Simulation summary

1. InGaZnO4 (space group P2/m), vacancy of Zn next to a vacancy of Zn, Ga and Zn ordered in rows, charge -1, spin 1/2, about C1 symmetry, nucleus: Ga with 4 O at 1.83 to 1.88 Å, 3.96 Å from the atom with the most spin: HSE06 ⁶⁹Ga quadrupole coupling constant -24.4 MHz, nuclear quadrupole coupling asymmetry η 0.59, atomic spin population (Voronoi partitioning) 0.000 electrons
2. amorphous In-Ga-Zn oxide (In:Ga:Zn = 2:1:2), In atom (neighbours O at 2.10, 2.12, 2.12, 2.23, 2.28 and 2.46 Å; nearest metal Ga at 2.93 Å; 5.3 Å from the defect) at an O vacancy (charge +1; the missing O was bonded to 2 In and 1 Ga; nearest metals In at 1.7 Å, In at 2.1 Å, Ga at 2.1 Å, Ga at 3.2 Å and Zn at 3.4 Å): LAK on r2SCAN geometries (remark: not checked against measurements; a learned potential made the glass; it may ionize in a larger cell; the isotropic part lacks core polarization; this form is never the stable one in HSE06) ¹¹⁵In Fermi contact hyperfine coupling 73.9 MHz, ¹¹⁵In A-tensor principal value (smallest by absolute value) 71.3 MHz, A_mid(¹¹⁵In) (hyperfine principal value of intermediate magnitude) 71.5 MHz, ¹¹⁵In HFCC (largest-magnitude principal component) 78.8 MHz
3. α-cristobalite SiO2(101) surface with 4.9 single silanols/nm², etch step (*O)TiF3 + HF(g) → *OH + TiF4(g) (HF breaking the last Ti-O back bond; once the site has reacted with 2 HF; Ti in place of the reacting Si atom; the site also has a dative bond to *OH), simulation cell of 1.63 nm²: r2SCAN+rVV10 (remark: charges from the smooth valence density) net Bader charge on the Ti atom involved in the reaction at the transition state 2.43 e, net Bader charge on the F atom involved in the reaction at the transition state -0.77 e, net Bader charge on the H atom involved in the reaction at the transition state 0.70 e
4. GaAl7N8 (space group Cm), W on Al's site, an ordered alloy, on the 4b site with 4 N neighbours at a mean 1.89 Å: DD-RSH-CAM FWHM at 300 K of the luminescence from electron capture by a centre of charge +2 0.66 eV